Calculations on Br6 In1 Rb1 (P1) with HSE06 hybrid DFT (remark: doubtful) yield a mean electron effective mass of 2.15 m_e.
Calculations on Se1 Sn1 Te1 Zn1 (Pm) with SevenNet-l3i5 (machine-learned potential) yield a volume of 30.4 Å³/atom.